Computed values

formula, system, functional, remark, change in adsorption energy from the clean surface (positive if weaker) [eV]
atomic H adsorbed on Ir(111) precovered with 2.5 (Cp) per nm², 1.61 nm² cell, optB88-vdW//rev-vdW-DF2, the same calculation in rev-vdW-DF2 missed its lab check on clean surfaces; the clean surface's cell may differ in width, 0.04
"1,3-cyclohexadiene on the Mo(110) surface with 10.7 CO/nm² preadsorbed", "1.12 nm² cell, chd: 1,3-cyclohexadiene", optB88-vdW//rev-vdW-DF2, the same calculation in rev-vdW-DF2 missed its lab check on clean surfaces; it binds differently on the clean surface, 1.74
"adsorbed CH₃ on Ru(0001) bearing 1.3 preadsorbed 1,5-cyclooctadiene (cod) molecules per nm²", "1.59 nm² cell, cod: 1,5-cyclooctadiene", optB88-vdW//rev-vdW-DF2, the same calculation in rev-vdW-DF2 missed its lab check on clean surfaces; the clean surface's cell may differ in width, 0.31
atomic H adsorbed on Al/Ni-terminated NiAl(110) precovered with 11.0 H per nm², 1.64 nm² cell, RPBE//rev-vdW-DF2, the same calculation in rev-vdW-DF2 missed its lab check on clean surfaces; the clean surface's cell may differ in width, 0.28
RhCl(PF3)2 adsorbed on Rh(211) precovered with 7.3 CO per nm², 1.78 nm² cell, r2SCAN+rVV10//rev-vdW-DF2, the same calculation in rev-vdW-DF2 missed its lab check on clean surfaces; it may split as it lands; a bond is so stretched that an adsorbate may be little more than its pieces; an adsorbed state may be short-lived; the slab's lower magnetic state isn't used, 1.01